Calculated properties

Task: estimate the r2SCAN result for Li2PdF6 [P4_2/mnm].
Answer: strongest Raman line 576 cm-1, strongest Raman line percent of area 36, strongest Raman line efficiency 450 ×10⁻⁹ per cm per sr, total Raman efficiency 1200 ×10⁻⁹ per cm per sr and mean electronic permittivity 2.79